Calculated properties

Task: estimate the PBE+D3(BJ) result for GaN (initially wurtzite).
Answer: ΔE (vs. P63mc phase) -269.5 meV/atom

Task: estimate the r2SCAN meta-GGA result for O₈Si₃Zr (#42) (biaxial ε∥ = +1.5%, (100) plane).
Answer: lattice parameter along the a axis 5.365 Å, cell parameter along the b axis 13.12 Å, c 14.16 Å, density ρ 2.022 g/cc, avg. NN distance rNN 1.644 Å and shortest Si–X distance (X in the first shell) 1.612 Å

Task: estimate the DFT (PBE) result for Ti2NbCo2Al3 (Pmm2) (-1.2% uniaxial strain along [100]).
Answer: distance from Nb to its farthest first-shell neighbor 2.841 Å and average strain perpendicular to the loading direction 0.453 %

Task: estimate the optB88-vdW result for CO₄Si (#65) (remark: doubtful: it includes the strain energy of another functional's geometry).
Answer: E_form -1.09 eV/atom

Task: estimate the DFT (PBEsol) result for a sheet of WSSe.
Answer: avg. NN distance rNN 2.444 Å, thickness excluding van der Waals radii 3.243 Å, lattice parameter along the a axis 3.208 Å and average distance from the W site to its 6 nearest neighbors 2.463 Å

Q: What does DFT (PBEsol) give for GeZr2O6 (Immm) (on the lattice of HfZr2O6)?
A: The calculated E_gap is 0.67 eV.

Task: estimate the r2SCAN meta-GGA result for a sheet of ReSTe.
Answer: DOS within ~0.2 eV of EF 0.855 states/eV per atom

Task: estimate the DFT-LDA result for AsGaInP (#115).
Answer: minimum optical phonon frequency ω_min at the Γ point (imaginary modes negative) 48.39 cm^-1

Task: estimate the HSE06@PBE result for HfO₆PbSr₂ (#87).
Answer: calculated minimum direct energy gap 4.385 eV

Q: What does DFT (PBEsol) give for Au₃Zn (#221)?
A: The C44 is 31.04 GPa, the isotropic Poisson ratio (VRH) is 0.434, the polycrystalline longitudinal sound velocity is 3.353 km/s, the speed of sound (shear waves, polycrystal) is 1.147 km/s and the Debye temperature (elastic) is 153.2 K.

Task: estimate the WC result for F₂TeV (#123) (remark: not the ground state).
Answer: DOS within ~0.2 eV of EF 0.868 states/eV per atom, avg. Fermi velocity vF 2.631 10⁵ m/s, spin polarisation near the Fermi level 76.29 % and maximum local spin moment 1.559 μ_B

Task: estimate the MACE-MPA-0 (machine-learned potential) result for AlO₆Sc₂Y (#8).
Answer: mean atomic volume 13.0 Å3/atom

Task: estimate the r2SCAN meta-GGA result for HfSi₄V₂Zr (#25) (at 10 GPa).
Answer: DOS within ~0.2 eV of EF 0.425 states/eV per atom

Task: estimate the PBE0 result for O₃PbTi (#140) (at 16 GPa).
Answer: calculated E_gap 3.44 eV

Q: What does DFT-LDA give for Cd₂Nb (#70) (constrained to the Mg₂Nb lattice)?
A: The calculated E_gap is 0.00 eV.

Q: What does DFT-LDA give for Re₂TaTi (#10)?
A: The DOS within ~0.2 eV of EF is 0.526 states/eV per atom.

Task: estimate the DFT (PBEsol) result for Na2HCl (R-3m) (-0.8% biaxial strain in the (0001) plane).
Answer: calculated minimum direct energy gap 4.023 eV

Q: What does SevenNet-l3i5 (machine-learned potential) give for MnFePd6 (Fm-3m)?
A: The polycrystalline longitudinal sound velocity is 4.978 km/s, the speed of sound (shear waves, polycrystal) is 2.536 km/s and the Debye temperature (elastic) is 344.4 K.

Task: estimate the PET-OMat-S (machine-learned potential) result for Cu₆FeGeS₈ (#216) (biaxial ε∥ = -0.8%, (001) plane).
Answer: mean atomic volume 17.9 Å3/atom

Task: estimate the r2SCAN meta-GGA result for K₂NbO₆Ta (#99) (biaxial ε∥ = -2%, (001) plane).
Answer: mean atomic volume 12.7 Å3/atom

Q: What does DFT (PBE) give for SrNbO2Se (P4/mmm)?
A: The DOS within ~0.2 eV of EF is 0.301 states/eV per atom.

Q: What does PBE+SOC give for LuIn3 (Pm-3m)?
A: The calculated E_gap is 0.00 eV.
As measured, it has a band gap of 0 eV (AuCu3 type, a metal, no gap).

Task: estimate the PET-OMat-S (machine-learned potential) result for ZrWGe2Si2 (C2).
Answer: bulk modulus B 148 GPa

Task: estimate the GW (G₀W₀@PBE) result for ordered AlSe₀.₇₅S₀.₂₅ (#156) (biaxial ε∥ = +0.8%, (0001) plane).
Answer: calculated E_gap 2.07 eV